{"compound": "InHg2AgTe4", "space_group": "#121", "system": "V_In^{0} defect", "method": "r2SCAN", "change in net spin moment caused by a single vacancy [μB]": 0.00}
{"compound": "RuV2Ge", "space_group": "#40", "system": "Vac_V^{0} defect", "method": "r2SCAN", "change in net spin moment caused by a single vacancy [μB]": 0.00}